DFT results

We ran r2SCAN+rVV10 on polar orthorhombic (Pca21) ZrO2 with Y on 6.25% of the cation sites and Nb on 6.25% of the cation sites (clamped to the polar phase's (001) plane at -2% biaxial strain, in its own lowest orientation, one quasi-random Zr28Y2Nb2O64 cell) and found that its mean atomic charge of Y from Bader analysis is 2.25 e, its mean atomic charge of Zr from Bader analysis is 2.69 e, its mean atomic charge of Nb from Bader analysis is 2.88 e and its mean atomic charge of O from Bader analysis is -1.34 e.
When the gas-phase dissociation AlMe3(NCMe)⁺ → AlMe3 + MeCN⁺ (NCMe: acetonitrile) is calculated with ωB97M-V//ωB97X-D3(BJ) (remark: not checked against measurements), the ΔE of dissociation at 0 K is 4.91 eV.
We ran PBEsol ΔSCF on HSE06 geometries on an Al atom (bonded to 5 O at 1.75 to 2.18 Å; 0.1 Å into the amorphous InGaZnO4 from the interface) in a stack of amorphous InGaZnO4 with an amorphous Al2O3 overlayer (remark: atoms' shifts narrowly missed their lab check; one small model of the interface; the frozen core made Al's shifts 12% off in test molecules; the band offset between the layers probably has the wrong sign) and found that its ΔBE(Al 2p) vs. the amorphous Al2O3 interior mean is -0.94 eV, its Al 2p XPS shift (initial-state part, referenced to the average peak position inside the amorphous Al2O3 film) is -0.77 eV and its Al 2p final-state shift vs. the mean BE inside the a-Al2O3 layer is -0.17 eV.
We ran PBEsol ΔSCF on r2SCAN+rVV10 geometries on a surface Si atom (bonded to 3 O, and to C of the adsorbate; 1.3 Å below the adsorbate-free surface's top heavy atom) beside reacted CF2 (inserted into a surface Si-O bond) on dried amorphous SiO2, with strained, exposed Si and 1.4 free OH per nm² (coverage 0.69 per nm²) (remark: its lab check passed, but had no case like this; one small patch, and a learned potential made the glass; the surface is metastable, as it has a lower form; other products may be lower) and found that its EB(Si 2p3/2) (adsorbate-free surface E_vac = 0, calibrated to one experimental line) is 108.59 eV and its EB(Si 2p3/2) − EB(substrate Si 2p3/2) is 0.02 eV.
We ran B2GP-PLYP-D3(BJ)//ωB97X-D3(BJ) on gaseous CF3Cl (name: chlorotrifluoromethane) and found that its first vertical ionization energy is 12.99 eV and its ionization energy (adiabatic) is 12.22 eV.
When the aqueous cleavage of the Si-F bond of Si(OSiH3)(OH)2-F (a cluster model of fluorinated SiO2) by OH⁻ (3 additional explicit water molecules, 1 M etchant, associative pathway, not the lowest path found) is calculated with r2SCAN-D4/SMD//B3LYP-D4 (remark: this method missed its lab check), the Gibbs free energy barrier at 25 °C (largest rise from the reactants or any preceding minimum) is 56.5 kJ/mol.
We ran optB88-vdW//r2SCAN+rVV10 on MoO2Cl2 adsorbed on a full inhibitor layer of CF3COOH (bound by CF3COOH + OH* → C2O2F3* + H2O; 3.6 per nm²) on amorphous Al2O3 with 7.2 OH per nm² (1.11 nm² cell) (remark: not checked against measurements; one patch of a glass that a learned potential made; the slab has a lower form) and found that its adsorption energy of the intact molecule, negative when bound is -0.81 eV.
When cation-deficient wurtzite Al0.67Sc0.33N with 2.08% of cation sites vacant to compensate Ti on 6.25% of cation sites (unstressed, disorder represented by a single Al28Sc16Ti3N48 quasirandom cell) is calculated with HSE (remark: this method missed its lab check), the theoretical band gap (counting any defect levels) is 3.59 eV.
We ran HSE06 ΔSCF on an O atom (bonded to 2 Si at 1.62 Å with an angle of 160°; 4.9 Å from the defect's centre; 5.3 Å into the amorphous SiO2 from the interface) at an O vacancy (charge 0; 3.3 Å into the amorphous SiO2 from the interface) in a stack of Hf0.5Zr0.5O2 (orthorhombic, (100) orientation) on SiO2 (amorphous) (remark: atoms' shifts narrowly missed their lab check; one small model of the interface; the alloy is an ordered stand-in) and found that its EB(O 1s, with defect) − EB(O 1s, same atom without defect) is -0.02 eV.
When an ordered monolayer of the thiol C11H22S (R-SH → RS* + ½ H2, R = undec-10-enyl) on adsorbate-free Ru(0001) surface (areal density 5.29 nm⁻², 1-molecule supercell) is calculated with optB88-vdW on rev-vdW-DF2 geometries (remark: not checked against measurements), the SAM formation energy per molecule vs the unfunctionalized surface and gas-phase precursor (negative if exothermic) is -3.15 eV.
When the gas-phase abstraction MoBr4 + H → MoBr3 + HBr is calculated with CCSD(T)//ωB97X-D3(BJ) (remark: the same calculation in ωB97M-V missed its lab check on activation energies; its basis overbinds saddles with such heavy atoms, so the barrier is probably too low), the quartet-path enthalpy barrier at 298 K measured from the separated reactants is 12.9 kJ/mol.
When tetragonal CaCu2Si2 (I4/mmm) is calculated with RPBE + Boltzmann transport (remark: the same calculation in r2SCAN missed its lab check), the phonon-limited electrical resistivity along a at 295 K is 10.5 μΩ·cm, the electrical resistivity due to phonon scattering at 295 K, current along c is 7.10 μΩ·cm and the phonon-limited electrical resistivity at 295 K, averaged over directions is 9.06 μΩ·cm.